KRh2P2 (I4/mmm) was studied in r2SCAN meta-GGA, where its calculated density equals 5.09 g/cm^3, its E_coh equals 4.55 eV/atom and its DOS at E_F equals 0.27 per eV per atom.
YHf2NbO8 (Cm) was studied in r2SCAN meta-GGA, where its calculated density equals 7.86 g/cm^3 and its E_coh equals 7.42 eV/atom.